{"compound": "reaction Cu(P(CH3)3)(acac)* → Cu(P(CH3)3)* + acac* on Cu(111)", "system": "acac: acetylacetonate", "method": "rev-vdW-DF2", "remark": "this method missed its lab check", "activation barrier relative to the adsorbed reactant [eV]": 0.37, "saddle-point energy with respect to the gaseous reactant [eV]": -1.43}